[r²SCAN on r²SCAN+rVV10 geometries] SiO₂(101̄0) (α-quartz) hydroxylated with 7.6 vicinal silanols per nm², C atom (bonded to 3 H and Al; C-Al 1.97 Å) of intact adsorbed AlMe3, coverage 0.76 per nm²: Bader charge of C (ground state) = -0.73 e, Bader charge of C (with the core hole, counting its charge) = -1.36 e, adsorbate's gain of Bader electrons with the core hole (which overstates the charge transfer) = 0.06
[r²SCAN on r²SCAN+rVV10 geometries] β-Si3N4(0001) with 6.0 OH and 6.0 NH per nm², C atom (bonded to 3 H and Al; one of 3 alike) of intact adsorbed AlMe3, coverage 0.67 per nm² (remark: the surface is metastable, as it has a lower form): Bader charge of C (ground state) = -0.70 e, Bader charge of C (with the core hole, counting its charge) = -1.35 e, adsorbate's gain of Bader electrons with the core hole (which overstates the charge transfer) = 0.08, range of the initial-state C 1s shifts over the like atoms (highest less lowest) = 0.60 eV
[r²SCAN on r²SCAN+rVV10 geometries] hydroxylated monoclinic HfO2(-111), with 2.3 terminal OH and 2.3 bridging OH per nm², C atom (in a molecule with no bond to the surface; bonded to H, 2 C and Ru; one of 8 alike) of intact adsorbed Ru(EtCp)2, coverage 0.76 per nm²: Bader charge of C (ground state) = -0.05 e, Bader charge of C (with the core hole, counting its charge) = -1.23 e, adsorbate's gain of Bader electrons with the core hole (which overstates the charge transfer) = 0.08, range of the initial-state C 1s shifts over the like atoms (highest less lowest) = 0.21 eV
[r²SCAN on r²SCAN+rVV10 geometries] bare Cu(110) slab, C atom (in C2H5; bonded to 2 H and C, and to 2 Cu of the surface) of the adsorbed product of the step ZnEt2 → ZnEt* + Et*, coverage 0.93 per nm² (remark: the product may have lower forms): Bader charge of C (ground state) = -0.32 e, Bader charge of C (with the core hole, counting its charge) = -1.14 e, adsorbate's gain of Bader electrons with the core hole (which overstates the charge transfer) = 0.68